compound & symmetry & system & functional & result \\
\hline
Cu$_2$Ga$_2$Se$_3$S & C2, #5 & neutral point defect V$_{Ga}$ & r2SCAN+rVV10 & change in total cell magnetization due to one vacancy 1 μB \\
TlNbTeO6 & Ima2 & - & r2SCAN meta-GGA & volume 15.3 A^3/atom \\
Ti6GaSn & P-6m2 & - & DFT (PBEsol) & bulk modulus K 126 GPa \\
LiCuO & I4/mmm & - & r2SCAN meta-GGA & ρ$_{calc}$ 4.25 g cm⁻³; decomposition energy ΔE$_d$ (compound minus competing phases) -8 meV atom⁻¹; E$_{coh}$ per atom 4.06 eV/atom \\
(0001) CsGa$_7$ surface & R-3m, #166 & - & r2SCAN meta-GGA & WF 2.47 eV \\
Sr5Sb2O2 & Ima2 & Ge on Sb's site & the study of a defect (r2SCAN+rVV10, against HSE06's band edges, with one trapped carrier's self-interaction removed) & defect formation energy at mid-gap under the most favorable growth conditions 0.33 eV; defect formation energy at mid-gap on the lowest-energy site under the most favorable growth conditions 0.33 eV \\
1T-GeI$_2$ & - & - & r2SCAN+rVV10 & net magnetization 0.00 μB/atom \\
(11-20) Cd$_2$SeS surface & P3m1, #156 & - & r2SCAN+rVV10 & specific surface energy 0.47 J/m² \\
Tb$_{16}$WP$_{15}$ & Im-3m, #229 & - & DFT (PBEsol) & shear modulus of elasticity 55 GPa; Young's modulus E 138 GPa \\
LaHf$_2$F$_{11}$ & Ibam, #72 & - & HSE06 hybrid DFT & calculated min. direct gap 9.10 eV \\
Sm$_2$SnI$_2$ & R-3m, #166 & - & r2SCAN+rVV10 & enthalpy of formation -1.35 eV/atom \\
Sc$_2$SiTe & R-3m, #166 & - & r2SCAN meta-GGA & surface energy for the energetically favored orientation and termination 0.67 J/m²; electron work function for the energetically most favorable surface orientation and termination 4.26 eV \\